Simulation summary

With r2SCAN meta-GGA, we obtain for Ba2MgIn2 in C2/m an elastic constant (C44) of 16.6 GPa, an elastic constant (C55) of 10.0 GPa, an elastic constant (C66) of 15.3 GPa, an elastic constant (C15) of 0.7 GPa, an elastic constant (C25) of -2.3 GPa and an elastic constant (C35) of 6.6 GPa.
With r2SCAN meta-GGA, we obtain for CaFe2Ga in Pmma a magnetisation of 0.75 T and a spin polarisation at Fermi level of -27 %.
Calculations on CaSO$_{3}$ (calcium sulfite) in P2$_{1}$/c with r2SCAN meta-GGA yield an electron mass (at 7° from the normal to the bc plane) of 1.1 m_e, an electron mass (along b) of 5.5 m_e and an electron mass (at 7° from c) of 7.3 m_e.
With r2SCAN meta-GGA, we obtain for Fe$_{2}$IrGa in P4/mmm a plasma frequency of 4.88 eV, a rms Fermi velocity of 5.04 ×10⁵ m/s, a resistivity times mean free path of 11.9 ×10⁻¹⁶ Ω m², a lowest plasma frequency of 3.80 eV, a highest plasma frequency of 5.34 eV and a resistivity times mean free path along best axis of 11.1 ×10⁻¹⁶ Ω m².
With r2SCAN+rVV10, we obtain for C15H14O6 in P21 a calculated band gap of 3.7 eV.
With r2SCAN+U, we obtain for RuCu3K2F12 in R-3m, No. 166 a site moments (Ru) of 1.19 μB.
Calculations on Ba2CuIn3 in Cm with r2SCAN meta-GGA yield a resistivity times mean free path along worst axis of 27.1 ×10⁻¹⁶ Ω m² and a spin polarisation of current of 14 %.
Calculations on HfSnO$_{4}$ in I-4m2 with r2SCAN meta-GGA yield a bulk over shear modulus of 3.76, a longitudinal sound speed of 5.87 km/s, a transverse sound speed of 2.60 km/s, a mean sound speed of 2.94 km/s, a Debye temperature of 364 K and a minimum lattice thermal conductivity of 1.1 W/(m K).
With r2SCAN meta-GGA, we obtain for Ta$_{5}$Sn in Cmmm a volume of 18 Å³/atom.
Calculations on schreibersite (triiron phosphide) with r2SCAN meta-GGA yield a mean Bader basin volume (Fe) of 10.5 Å³ and a mean Bader basin volume (P) of 13.8 Å³.
Calculations on Ca$_{3}$Ag$_{5}$ in P-62m with r2SCAN meta-GGA yield an interband ε2 (3 eV) of 3.1 and an interband ε2 (5 eV) of 3.7.
With r2SCAN meta-GGA, we obtain for CsBa(O$_{2}$)$_{2}$ in I4$_{1}$/amd a formation energy of -1.5 eV/atom.
With r2SCAN meta-GGA, we obtain for LiInZrSe$_{3}$ in Cmcm a nearest neighbours (Li–Se) of 2.48 Å, a nearest neighbours (Zr–Se) of 2.70 Å and a nearest neighbours (In–Se) of 3.01 Å.
With r2SCAN meta-GGA, we obtain for Sc2Mn2Ge2C in I4/mmm a mean Bader basin volume (Sc) of 11.5 Å³, a mean Bader basin volume (Mn) of 10.8 Å³, a mean Bader basin volume (Ge) of 26.8 Å³ and a mean Bader basin volume (C) of 11.4 Å³.
Calculations on Y$_{2}$Co$_{3}$Al$_{9}$ in Cmcm with r2SCAN meta-GGA yield a mean interband ε2 from 800 to 2500 nm of 18.
With HSE06 hybrid DFT, we obtain for La2NiPdO6 in P21/c a sizes of the largest moments within atomic spheres (Ni) of 1.65 μB.